{"formula": "an O vacancy with added 2 H near the interface of amorphous HfO2 on amorphous InGaZn4O7", "case": "2.7 Å into the amorphous InGaZn4O7 from interface 1", "xc": "hybrid DFT (HSE06)", "remark": "one site in one model; shallow levels aren't counted; the passivant doesn't stay bonded at the defect", "Fermi-level-independent charge state in the band gap of amorphous InGaZn4O7 [e]": 4}